DFT results

We ran PBEsol on rhombohedral ordered Sc$_{0.6}$In$_{0.4}$N (R$\bar{3}$m, rhombohedral) ((0001) biaxial strain, ε = -0.8%) and found that its E(ε) − E(0) is 2.294 meV atom⁻¹ and its mean biaxial stress (tension positive) is -3.722 GPa.
We ran SevenNet-0 (machine-learned potential) on quadruple perovskite CCTO ((001) biaxial strain, ε = -0.75%) and found that its E(ε) − E(0) is 1.367 meV atom⁻¹ and its mean biaxial stress (tension positive) is -2.846 GPa.
When monoclinic ordered Ge$_{0.625}$Si$_{0.375}$ (Cm, monoclinic) (ε_[100] = +1.5%, uniaxial) is calculated with Tersoff (force field), the E(ε) − E(0) is 2.361 meV atom⁻¹ and the σ$_{uniaxial}$ (tensile > 0) is 2.327 GPa.
We ran PBE on tetragonal ordered Si$_{0.5}$Ge$_{2.5}$N$_{4}$ (I$\bar{4}$, tetragonal) ((001) biaxial strain, ε = -2%) and found that its E(ε) − E(0) is 7.478 meV atom⁻¹ and its mean biaxial stress (tension positive) is -5.098 GPa.